Calculated properties

r2SCAN+rVV10 predicts that the band of the torsion of CH3 bonded to N (mixed with the skeletal bend at Ir bonded to 9 Ir and N; skeletal bend at N bonded to two C and two Ir; one mode per cell) at the reacting site after the step SiMe3* → SiMe2* + Me* (earlier: SiMe3(NMe2) dissociates at its bond to NMe2) on uncovered (111) face of iridium (cell area 1.0 nm²) (remark: such values missed their lab check in r2SCAN+rVV10; the product may have lower forms) has a harmonic frequency of 332 cm-1 and a harmonic freq. (deuterated, H → D) of 299 cm-1.